Calculations on Mg2Ru2O8ClF in Cm with HSE06 (remark: doubtful: it relaxed to a cell whose proportions differ from the given one's by over 8%) yield a total magnetic moment per atom of 0.14 μB per atom.

With LDA, we obtain for hexagonal Ni5Mn in #187 a total magnetic moment per atom of 0.39 μB per atom.

Calculations on tetragonal NiPd2CoFe2 in #99 with PBEsol yield a total magnetic moment per atom of 1.47 μB per atom.

Calculations on monoclinic GeCu2O4 in #15 (-1.2% uniaxial strain along [100]) with LDA yield a total magnetic moment per atom of 0.00 μB per atom.